Calculated properties

compound, space group, case, functional, remark, result, lab value
CoMoAs, "Pnma, #62", -, r2SCAN meta-GGA, -, heat of formation -0.12 eV/atom, -
ScZrOs2, Fm-3m, (311) surface, the study of adsorption in HSE06+D4 (starting from r2SCAN's structures), -, CO adsorption energy (HSE06+D4) -3.45 eV, -
AgSmO2, "R-3m, #166", -, HSE06 hybrid DFT, without spin-orbit coupling, HSE06 minimum same-k energy spacing from the lowest conduction band to the next near the conduction band minimum (up to 5 eV) 2.95 eV, -
ordered Mg0.5Cd0.5Po(01-15), "R3m, #160", -, r2SCAN meta-GGA, may be polar, surface formation energy 0.35 J/m², -
ZnLaCsTe3, "Cmcm, #63", -, HSE06+D3, -, theoretical E_g^dir 2.23 eV; theoretical fundamental gap including spin–orbit effects 1.89 eV; density 5.53 g cm⁻³; energy above the convex hull of competing phases 11 meV atom⁻¹, "band gap 2.12 eV (orthorhombic, approximate), density 5.248 g/cm³ (orthorhombic, 153 K, calculated from X-ray cell)"
Ga2Y4O(001), "I4/mmm, #139", -, r2SCAN+rVV10, -, electron work function 3.09 eV, -
RhTa5(001), "Cmmm, #65", -, r2SCAN meta-GGA, "on the Ta7Rh4 side of (001), with the saddle 0.88 eV below the gas", r2SCAN E_act for surface dissociation of H2O (gas-phase initial state) 0.00 eV, -
AlLa2N3, "C2/c, #15", -, r2SCAN meta-GGA, -, net magnetization 0.00 μB per atom, -